r2SCAN+rVV10 gives perovskite-phase KNbO$_{3}$ ((001) film at +3% biaxial strain, space group Amm2, pseudocubic axes a ≤ b) (remark: not checked against measurements) an average Nb polar off-centering along a of 0.186 Å, an average polar displacement of Nb along b of 0.186 Å and a mean polar off-centring of niobium along the c axis of 0.000 Å. optB88-vdW//rev-vdW-DF2 predicts that TiBr on Si-terminated C54-TiSi$_{2}$(111) (remark: the same calculation in rev-vdW-DF2 missed its lab check) has a ΔE$_{f}$ (vs. Ti(s), HBr(g), H$_{2}$(g)) of -2.53 eV. RPBE//r2SCAN+rVV10 gives the reaction O-SiH(NMe2)2* + NH2 → O-SiH(NMe2)(NMeCH2)* + NH3 (hydrogen abstraction by a radical; following O-H* + SiH(NMe2)3 → O-SiH(NMe2)2* + HNMe2; the grafted Si is bonded to one O of the surface) on (101) surface of α-cristobalite SiO$_{2}$ with 4.9 Q³ silanols per nm² (1.63 nm² cell) (remark: not checked against measurements; depends by tenths of an eV on whether the radical is hydrogen-bonded; depends on whether the radical takes a hydrogen bond) an intrinsic activation energy (adsorbed state to transition state) of 0.01 eV, a TS energy relative to isolated reactants of -0.02 eV, a transition-state energy relative to the adsorbed products of 0.73 eV and an effective barrier with desorption included (largest climb from any state to a later one along the reaction path) of 0.01 eV. transition-state theory on optB88-vdW//r2SCAN+rVV10 gives the reaction Hf(NMe2)4 → Hf(NMe2)3* + NMe2* (Hf(NMe2)4 = tetrakis(dimethylamido)hafnium) on O-precovered Ru(0001) (θ = 0.25 ML, hcp hollows, 2×2 structure) (1.01 nm² cell, gas at 10 Pa) (remark: r2SCAN+rVV10 missed its lab check on sticking probabilities; crowded by its periodic images; the product can fall back, so it assumes a further step that takes 1 s; the saddle may be that of another motion) a log10(r$_{net}$ / s⁻¹) per site at 150 °C, competing reactions neglected of -1.2, a log10(r$_{net}$ / s⁻¹) per site at 250 °C, competing reactions neglected of -0.8, a log10(r$_{net}$ / s⁻¹) per site at 350 °C, competing reactions neglected of -0.5 and a log10(r$_{net}$ / s⁻¹) per site at 450 °C, competing reactions neglected of -1.1. r2SCAN with a full core hole predicts that an O atom (of a hydroxyl; neighbours In at 2.18 Å (which has 5 O), In at 2.19 Å (5 O); H at 0.982 Å; 0.98 Å from the defect) at interstitial H (charge +1; as a hydroxyl; nearest metals In at 2.6 Å, In at 2.6 Å, In at 3.0 Å, In at 3.1 Å and In at 3.2 Å) in a-InGaZnO (In:Ga:Zn = 10:1:1) (1 eV broadening, energy scale calibrated to ZnO's measured peak) (remark: not checked against measurements; a learned potential made the glass; includes a lasting rearrangement of the glass) has an O K-edge absorption intensity at the top of peak 1 of 2 (as a cross section) of 1.17 Mb and an oxygen K-edge photoabsorption cross section at peak 2 of 2 of 1.10 Mb. r2SCAN+rVV10 predicts that polar o-phase (Pca21) Hf$_{0.5}$Zr$_{0.5}$O$_{2}$(001) with NbN(110) top and bottom contacts shorted together (8 cation planes thick, ordered alloy, rock-salt NbN strained to fit the film, abrupt single-domain model, polarization counted from cubic fluorite, planes counted from the interface that the polarization points away from) (remark: not checked against measurements) has an out-of-plane polar cation–anion displacement in cation layer 2 of 0.15 Å, an out-of-plane polar cation–anion displacement in cation layer 3 of 0.20 Å, an out-of-plane polar cation–anion displacement in cation layer 4 of 0.20 Å, an out-of-plane polar cation–anion displacement in cation layer 5 of 0.20 Å, an out-of-plane polar cation–anion displacement in cation layer 6 of 0.20 Å and an out-of-plane polar cation–anion displacement in cation layer 7 of 0.18 Å. r2SCAN+rVV10//rev-vdW-DF2 predicts that the decomposition of surface-bound CH$_{3}$NHCHC to surface-bound CH$_{2}$NHCHC and hydrogen adatom on Ni(111) (remark: the same calculation in rev-vdW-DF2 missed its lab check) has an E$_{a}$ from the adsorbed reactant of 0.97 eV. r2SCAN+rVV10 gives a bilayer of MoSSe (S-Mo-Se from the bottom) on MoSe2 midway between AbA BcB and AbA CaC stacking (sites lettered from the bottom, anions in capitals, strained to a common lattice) (remark: not checked against measurements) a total energy relative to the AbA BcB configuration of 18.36 meV per unit cell, an interlayer spacing d (between the facing atomic planes) of 3.263 Å and an electrostatic potential of the top vacuum region relative to the bottom one of 645.4 mV.